compound, space group, case, functional, result
B2 MgY, -, initially CsCl-type, WC, average DOS within approximately ±0.4 eV of the Fermi level 1.052 states/eV per atom
LiInPI, "R3m, No. 160", at 0.5 gigapascals, PBEsol, calculated minimum direct band gap 0.972 eV